[PBEsol+SOC] FeCoNi8 (P4/m) (remark: doubtful: it includes the strain energy of another functional's geometry): mixing energy relative to CoNi4 and FeNi4 in the I4/m structure = -1.933 meV/atom